First-principles data

Task: estimate the LAK on r2SCAN geometries result for a Zn atom (bonded to 4 O; 3.74 Å from the defect) at an O vacancy (charge +2; the missing O was bonded to 1 In and 2 Ga; nearest metals Ga at 2.1 Å, Ga at 2.2 Å, In at 2.8 Å, In at 3.4 Å and In at 3.5 Å) in amorphous In-Ga-Zn-O (In:Ga:Zn = 3:1:1) (remark: such values missed their lab check; a learned potential made the glass).
Answer: electric quadrupole interaction constant C_Q(⁶⁷Zn) -23.6 MHz

Task: estimate the r2SCAN meta-GGA result for a Zn atom (bonded to 4 O; 2.16 Å from the defect) at interstitial H (charge -1; as a hydroxyl; nearest metals Zn at 2.2 Å, Zn at 2.4 Å, Zn at 2.4 Å, Zn at 2.4 Å and Zn at 2.7 Å) in amorphous Ga-Zn oxide (Ga:Zn = 1:2) (remark: such values missed their lab check; a learned potential made the glass; metals trap two of the electrons, and in HSE06 such forms are almost never as stable as charge +1; includes a lasting rearrangement of the glass).
Answer: electric quadrupole interaction constant C_Q(⁶⁷Zn) -13.2 MHz and EFG tensor asymmetry 0.74

Q: What does HSE06 on r2SCAN geometries give for a Zn atom (bonded to 4 O; 3.23 Å from the defect) at an O vacancy holding one H (charge +1; as H on metal; the missing O was bonded to 4 Zn; nearest metals Zn at 1.9 Å, Zn at 1.9 Å, Zn at 2.1 Å, Zn at 2.6 Å and Zn at 3.2 Å) in indium zinc oxide (amorphous, 1 In per 5 Zn) (remark: such values missed their lab check; a learned potential made the glass)?
A: The electric quadrupole interaction constant C_Q(⁶⁷Zn) is 17.5 MHz.

Q: What does HSE06 on r2SCAN geometries give for a Zn atom (bonded to 5 O; 3.80 Å from the defect) at interstitial H (charge -1; as a hydroxyl; nearest metals Zn at 2.5 Å, Zn at 2.7 Å, Zn at 2.8 Å, Zn at 2.8 Å and Ga at 3.0 Å) in amorphous In-Ga-Zn-O (In:Ga:Zn = 1:1:4) (remark: such values missed their lab check; a learned potential made the glass; metals trap two of the electrons, and in HSE06 such forms are almost never as stable as charge +1)?
A: The electric quadrupole interaction constant C_Q(⁶⁷Zn) is 27.3 MHz.

Task: estimate the r2SCAN meta-GGA result for a Zn atom (bonded to 4 O; 2.64 Å from the defect) at interstitial H (charge +1; as a hydroxyl; nearest metals Ga at 2.3 Å, Ga at 2.4 Å, Ga at 2.6 Å, Zn at 2.6 Å and Ga at 3.1 Å) in gallium zinc oxide (amorphous, 5 Ga per 1 Zn) (remark: such values missed their lab check; a learned potential made the glass).
Answer: electric quadrupole interaction constant C_Q(⁶⁷Zn) -26.5 MHz and EFG tensor asymmetry 0.71

Q: What does LAK on r2SCAN geometries give for a Zn atom (bonded to 4 O; 3.85 Å from the defect) at an O vacancy (charge 0; the missing O was bonded to 4 Zn; nearest metals Zn at 1.6 Å, Zn at 1.7 Å, Zn at 1.9 Å, Zn at 2.4 Å and Zn at 3.1 Å) in gallium zinc oxide (amorphous, 1 Ga per 5 Zn) (remark: such values missed their lab check; a learned potential made the glass)?
A: The electric quadrupole interaction constant C_Q(⁶⁷Zn) is -13.7 MHz.

Q: What does LAK on r2SCAN geometries give for a Zn atom (bonded to 4 O; 3.69 Å from the defect) at an O vacancy (charge +2; the missing O was bonded to 2 Ga and 2 Zn; nearest metals Ga at 2.1 Å, Zn at 2.2 Å, Ga at 2.4 Å, Ga at 3.5 Å and Zn at 3.5 Å) in gallium zinc oxide (amorphous, 2 Ga per 1 Zn) (remark: such values missed their lab check; a learned potential made the glass; includes a lasting rearrangement of the glass)?
A: The electric quadrupole interaction constant C_Q(⁶⁷Zn) is 14.7 MHz.

Task: estimate the HSE06 on r2SCAN geometries result for a Zn atom (bonded to 5 O; 3.82 Å from the defect) at an O vacancy (charge 0; the missing O was bonded to 2 In and 2 Zn; nearest metals In at 1.5 Å, Zn at 1.9 Å, Zn at 2.4 Å, In at 2.5 Å and Zn at 2.9 Å) in indium zinc oxide (amorphous, 1 In per 2 Zn) (remark: such values missed their lab check; a learned potential made the glass; includes a lasting rearrangement of the glass).
Answer: electric quadrupole interaction constant C_Q(⁶⁷Zn) 8.5 MHz

Q: What does r2SCAN meta-GGA give for a Zn atom (bonded to 4 O; 2.84 Å from the defect) at an O vacancy with one H 2.5 Å away (charge -1; as H on metal; the missing O was bonded to 1 In and 3 Zn; the metals nearest to the vacant site are Zn at 1.5 Å, Zn at 1.7 Å, In at 2.1 Å, Zn at 2.1 Å and Zn at 3.1 Å) in indium zinc oxide (amorphous, 1 In per 3 Zn) (remark: such values missed their lab check; a learned potential made the glass; it may ionize in a larger cell; metals trap two of the electrons, and in HSE06 such forms are almost never as stable as charge +1; the sign means little, as η is near 1)?
A: The electric quadrupole interaction constant C_Q(⁶⁷Zn) is 17.9 MHz and the EFG tensor asymmetry is 0.93.

Task: estimate the r2SCAN meta-GGA result for a Zn atom (bonded to 5 O; to 4 O without the defect; 2.47 Å from the defect) at interstitial H (charge -1; as a hydroxyl; nearest metals In at 2.4 Å, Zn at 2.5 Å, In at 2.7 Å, In at 2.9 Å and In at 2.9 Å) in indium zinc oxide (amorphous, 5 In per 1 Zn) (remark: such values missed their lab check; a learned potential made the glass; it may ionize in a larger cell; metals trap two of the electrons, and in HSE06 such forms are almost never as stable as charge +1).
Answer: electric quadrupole interaction constant C_Q(⁶⁷Zn) -20.7 MHz and EFG tensor asymmetry 0.60

Q: What does LAK on r2SCAN geometries give for a Zn atom (bonded to 4 O; 2.18 Å from the defect) at an O vacancy (charge +2; the missing O was bonded to 1 In, 1 Ga and 2 Zn; nearest metals Zn at 2.2 Å, Ga at 2.3 Å, Zn at 2.4 Å, In at 2.6 Å and Zn at 3.4 Å) in amorphous In-Ga-Zn oxide (In:Ga:Zn = 2:1:3) (remark: such values missed their lab check; a learned potential made the glass)?
A: The electric quadrupole interaction constant C_Q(⁶⁷Zn) is 22.0 MHz.

Q: What does LAK on r2SCAN geometries give for a Zn atom (neighbours O at 1.83, 1.86 and 1.91 Å; nearest metal Ga at 2.94 Å; 2.4 Å from the defect) at an O vacancy (charge +2; the missing O was bonded to 4 Zn; nearest metals Zn at 2.3 Å, Zn at 2.4 Å, Zn at 2.4 Å, Zn at 3.3 Å and Zn at 3.4 Å) in amorphous-phase InGaZnO$_4$ (remark: such values missed their lab check; a learned potential made the glass)?
A: The electric quadrupole interaction constant C_Q(⁶⁷Zn) is 57.2 MHz and the EFG tensor asymmetry is 0.32.

Task: estimate the HSE06 on r2SCAN geometries result for a Zn atom (bonded to 4 O; 3.38 Å from the defect) at an O vacancy holding one H (charge +1; as H on metal; the missing O was bonded to 1 Ga and 2 Zn; nearest metals Ga at 1.9 Å, Zn at 1.9 Å, Zn at 2.5 Å, Ga at 3.3 Å and Zn at 3.4 Å) in amorphous In-Ga-Zn-O (In:Ga:Zn = 1:1:2) (remark: such values missed their lab check; a learned potential made the glass).
Answer: electric quadrupole interaction constant C_Q(⁶⁷Zn) 33.6 MHz

Q: What does r2SCAN meta-GGA give for a Zn atom (bonded to 4 O; to 5 O without the defect; 2.45 Å from the defect) at an O vacancy holding one H (charge +1; as H on metal; the missing O was bonded to 1 Ga and 3 Zn; nearest metals Ga at 1.8 Å, Zn at 2.1 Å, Zn at 2.4 Å, Zn at 2.5 Å and In at 3.2 Å) in amorphous In-Ga-Zn oxide (In:Ga:Zn = 3:2:1) (remark: such values missed their lab check; a learned potential made the glass)?
A: The electric quadrupole interaction constant C_Q(⁶⁷Zn) is 26.5 MHz and the EFG tensor asymmetry is 0.50.

Q: What does r2SCAN meta-GGA give for a Zn atom (bonded to 4 O; 2.56 Å from the defect) at interstitial H (charge -1; as H on metal; nearest metals Ga at 1.9 Å, Ga at 2.0 Å, In at 2.0 Å, Zn at 2.6 Å and In at 3.3 Å) in amorphous In-Ga-Zn oxide (In:Ga:Zn = 2:3:1) (remark: such values missed their lab check; a learned potential made the glass; usually not the lowest form at this charge)?
A: The electric quadrupole interaction constant C_Q(⁶⁷Zn) is 23.1 MHz and the EFG tensor asymmetry is 0.60.

Task: estimate the r2SCAN meta-GGA result for a Zn atom (bonded to 5 O; 3.89 Å from the defect) at interstitial H (charge -1; as H on metal; nearest metals Zn at 1.8 Å, In at 1.9 Å, Zn at 2.3 Å, Zn at 2.9 Å and In at 3.5 Å) in indium zinc oxide (amorphous, 2 In per 1 Zn) (remark: such values missed their lab check; a learned potential made the glass; usually not the lowest form at this charge).
Answer: electric quadrupole interaction constant C_Q(⁶⁷Zn) 15.7 MHz and EFG tensor asymmetry 0.61

Q: What does HSE06 on r2SCAN geometries give for a Zn atom (bonded to 5 O; 3.83 Å from the defect) at interstitial H (charge -1; as H on metal; nearest metals Ga at 1.6 Å, Zn at 1.8 Å, Ga at 2.8 Å, Ga at 2.9 Å and In at 3.1 Å) in amorphous In-Ga-Zn-O (In:Ga:Zn = 1:4:1) (remark: such values missed their lab check; a learned potential made the glass; usually not the lowest form at this charge; includes a lasting rearrangement of the glass)?
A: The electric quadrupole interaction constant C_Q(⁶⁷Zn) is 18.8 MHz.

Q: What does r2SCAN with semicore states give for a Zn atom (bonded to 5 O at 2.00 to 2.17 Å) in amorphous In-Zn oxide (In:Zn = 1:1) (defect-free, quenched sample 6) (remark: such values missed their lab check; a learned potential made the glass; the sign means little, as η is near 1)?
A: The electric quadrupole interaction constant C_Q(⁶⁷Zn) is -17.2 MHz.

Q: What does r2SCAN with semicore states give for a Zn atom (bonded to 3 O at 1.83 to 2.10 Å) in amorphous In-Ga-Zn-O (In:Ga:Zn = 1:3:6) (pristine, quenched model 8) (remark: such values missed their lab check; a learned potential made the glass; the sign means little, as η is near 1)?
A: The electric quadrupole interaction constant C_Q(⁶⁷Zn) is 52.6 MHz.

Q: What does LAK on r2SCAN geometries give for a Zn atom (bonded to 4 O at 1.92 to 2.10 Å) in amorphous In-Ga-Zn-O (In:Ga:Zn = 2:1:1) (pristine, quenched model 8) (remark: such values missed their lab check; a learned potential made the glass)?
A: The electric quadrupole interaction constant C_Q(⁶⁷Zn) is 27.4 MHz.

Q: What does r2SCAN meta-GGA give for a Zn atom (neighbours O at 1.90, 2.00, 2.01 and 2.08 Å; nearest metal Ga at 2.79 Å; 2.09 Å from the defect) at an O vacancy (charge +2; the missing O was bonded to 1 In and 2 Zn; nearest metals Zn at 2.0 Å, In at 2.0 Å, Zn at 2.1 Å, Ga at 3.5 Å and In at 3.7 Å) in amorphous In-Ga-Zn-O (In:Ga:Zn = 1:2:1) (remark: such values missed their lab check; a learned potential made the glass; includes a lasting rearrangement of the glass)?
A: The electric quadrupole interaction constant C_Q(⁶⁷Zn) is 22.0 MHz and the EFG tensor asymmetry is 0.77.

Q: What does r2SCAN meta-GGA give for a Zn atom (bonded to 4 O; 3.74 Å from the defect) at interstitial H (charge -1; as a hydroxyl; nearest metals Ga at 2.4 Å, Zn at 2.5 Å, In at 2.6 Å, Zn at 2.8 Å and Zn at 2.8 Å) in amorphous In-Ga-Zn-O (In:Ga:Zn = 1:3:2) (remark: such values missed their lab check; a learned potential made the glass; metals trap two of the electrons, and in HSE06 such forms are almost never as stable as charge +1)?
A: The electric quadrupole interaction constant C_Q(⁶⁷Zn) is 49.8 MHz and the EFG tensor asymmetry is 0.44.

Task: estimate the LAK on r2SCAN geometries result for a Zn atom (bonded to 4 O; 2.87 Å from the defect) at an O vacancy holding two H (charge 0; as two H on metals; the missing O was bonded to 2 Ga and 1 Zn; nearest metals Ga at 1.8 Å, Ga at 1.9 Å, Zn at 2.4 Å, Zn at 2.6 Å and Ga at 3.4 Å) in gallium zinc oxide (amorphous, 1 Ga per 1 Zn) (remark: such values missed their lab check; a learned potential made the glass; includes a lasting rearrangement of the glass; the sign means little, as η is near 1).
Answer: electric quadrupole interaction constant C_Q(⁶⁷Zn) 37.1 MHz

Task: estimate the LAK on r2SCAN geometries result for a Zn atom (bonded to 4 O; 3.83 Å from the defect) at interstitial H (charge +1; as a hydroxyl; nearest metals Ga at 2.5 Å, In at 2.6 Å, In at 2.6 Å, In at 2.9 Å and In at 3.1 Å) in amorphous In-Ga-Zn oxide (In:Ga:Zn = 5:1:3) (remark: such values missed their lab check; a learned potential made the glass).
Answer: electric quadrupole interaction constant C_Q(⁶⁷Zn) 38.4 MHz